{"formula": "La2CuAlS5", "sg": "Cmc21", "xc": "r2SCAN with spin–orbit coupling", "undoped carriers of each sign (600 K) [per cm³]": 1.9e+14}
{"formula": "Na2PtO3 (sodium platinum oxide)", "sg": "Fddd, no. 70", "xc": "r2SCAN with spin–orbit coupling", "undoped carriers of each sign (900 K) [per cm³]": 5.8e+15}
{"formula": "scandium sesquisulfide", "sg": "Fddd, no. 70", "xc": "r2SCAN with spin–orbit coupling", "undoped carriers of each sign (600 K) [per cm³]": 2.1e+14}
{"formula": "Bi3AsS6", "sg": "Cmc2_1, no. 36", "xc": "HSE06 with spin–orbit coupling", "undoped carriers of each sign (600 K) [per cm³]": 7.2e+14}
{"formula": "SrAg6F8", "sg": "R-3", "xc": "r2SCAN with spin–orbit coupling", "remark": "The undoped crystal's own electrons and holes change the coefficient by 10 μV/K or more up to 10¹⁸ per cm³ at 600 K and up to 10¹⁹ at 900 K, and the second set's often at heavier doping and lower temperature too. Those values, of which some even have their sign reversed, hang on the gap, and on giving electrons and holes the same relaxation time. r2SCAN usually makes a gap too narrow. HSE06 gives these bands a gap of 2.39 eV; The holes are so heavy that they may hop rather than move in bands, which the calculation assumes", "undoped carriers of each sign (600 K) [per cm³]": 8.1e+15}
{"formula": "C14H16N2O8Zn", "sg": "P-1, no. 2", "xc": "r2SCAN with spin–orbit coupling", "undoped carriers of each sign (900 K) [per cm³]": 1.4e+15}
{"formula": "Ba3BN3", "sg": "P4/mmm, no. 123", "xc": "HSE06 with spin–orbit coupling", "undoped carriers of each sign (600 K) [per cm³]": 1.8e+14}
{"formula": "Sr2Cu2ZnO2S2", "sg": "I4/mmm, no. 139", "xc": "r2SCAN with spin–orbit coupling", "undoped carriers of each sign (600 K) [per cm³]": 1.4e+14}
{"formula": "vacancy-ordered double perovskite rubidium hexaiodoplatinate", "xc": "HSE06 with spin–orbit coupling", "undoped carriers of each sign (600 K) [per cm³]": 1.5e+16, "undoped carriers of each sign (900 K) [per cm³]": 5.9e+17}
{"formula": "SnBS3", "sg": "P2_1/c, no. 14", "xc": "r2SCAN with spin–orbit coupling", "undoped carriers of each sign (900 K) [per cm³]": 2.1e+15}
{"formula": "Cu2ZrTeSeS", "sg": "C2/m, no. 12", "xc": "HSE06 with spin–orbit coupling", "undoped carriers of each sign (300 K) [per cm³]": 2.3e+13}
{"formula": "Ca5Te4S", "sg": "Immm", "xc": "HSE06 with spin–orbit coupling", "undoped carriers of each sign (900 K) [per cm³]": 2e+14}
{"formula": "YZnPO", "sg": "R-3m, no. 166", "xc": "HSE06 with spin–orbit coupling", "undoped carriers of each sign (900 K) [per cm³]": 4.7e+14}
{"formula": "Ba3Si2As4", "sg": "C2/c", "xc": "HSE06 with spin–orbit coupling", "undoped carriers of each sign (600 K) [per cm³]": 3.3e+14}
{"formula": "Pt4SeS3", "sg": "P-4m2, no. 115", "xc": "HSE06 with spin–orbit coupling", "undoped carriers of each sign (600 K) [per cm³]": 9.3e+13}
{"formula": "LuN", "sg": "Fm-3m", "xc": "HSE06 with spin–orbit coupling", "undoped carriers of each sign (600 K) [per cm³]": 1.8e+16, "undoped carriers of each sign (900 K) [per cm³]": 4.7e+17}